Calculations on KCuH2 [I-42d] with r²SCAN yield a hole eff. mass (directional harmonic avg.) of 0.673 m0.